P3121 BaZnO2(01-12) on P-43m Cu3TaTe4(100) / r²SCAN+rVV10 / ideal work of separation (W_sep): 0.92 J/m² / shortest nearest-neighbour distance across the interface: 1.90 Å / potential step due to the interface dipole: 0.12 eV
zirconium (0001) (P6₃/mmc)/AlInN₂ (010) (Pmc2₁) [wurtzite (10-10)] interface / r²SCAN+rVV10 (remark: this method failed a lab check: work of separation) / ideal work of separation (W_sep): 4.03 J/m²
InGaAs₂ (100) (P4̄m2) [zincblende (110)]/InGaO₃ (112̄0) (P6₃/mmc) interface / r²SCAN+rVV10 / ideal work of separation (W_sep): 1.08 J/m² / shortest nearest-neighbour distance across the interface: 2.12 Å / potential step due to the interface dipole: 0.72 eV
V₈N (210) (P4₂/mnm)/Ba₄Ta₂O₉ (101̄2) (P6₃/m) interface / r²SCAN+rVV10 (remark: this method failed a lab check: work of separation) / ideal work of separation (W_sep): 1.56 J/m²